First-principles data

formula, symmetry, theory, result
Pb4GeSn3, "Cmm2, #35", DFT (LDA), DOS within ~0.2 eV of EF 0.185 states/eV per atom
VW, P4/nmm, optPBE-vdW, DOS within ~0.2 eV of EF 0.883 states/eV per atom; average vF 4.989 10⁵ m/s
magnesium vanadium nitride (MgVN2), "R-3m, #166", DFT-r2SCAN, DOS within ~0.2 eV of EF 0.602 states/eV per atom; average vF 2.913 10⁵ m/s
In-Sn compound InSn2, "C2/m, #12", DFT-PBEsol, DOS within ~0.2 eV of EF 0.514 states/eV per atom; average vF 10.91 10⁵ m/s; ħω_p (directional average) 9.806 eV; ρ × λ (directional average) 7.229 10⁻¹⁶ Ω m²